Calculated properties

r2SCAN+rVV10 gives CsScInCl6 in P312 a calculated minimum direct energy gap of 0.54 eV.
r2SCAN gives PmZn3P3 in P63/mmc (remark: 4f levels left out) a calculated minimum direct energy gap of 1.29 eV.
HSE06 gives CsZnCl3 in C2/m a calculated minimum direct energy gap of 6.05 eV and a calculated band gap with SOC of 6.04 eV.
r2SCAN gives Ca6N3I2Br in P-3m1 a calculated minimum direct energy gap of 2.81 eV and a calculated band gap with SOC of 2.58 eV.
HSE06 predicts that Li5V(PO4)2F2 in P2_1/c has a calculated minimum direct energy gap of 3.61 eV.
HSE06 predicts that Ca2La3Si3O13 in P6_3/m has a calculated minimum direct energy gap of 1.44 eV.
HSE06 gives KAgNpTe3 in Cmcm a calculated minimum direct energy gap of 1.39 eV.
HSE06 gives Zn2SnS4 in P-42m a calculated minimum direct energy gap of 2.28 eV, a calculated band gap with SOC of 2.27 eV and a calculated minimum direct band gap with spin-orbit coupling of 2.27 eV.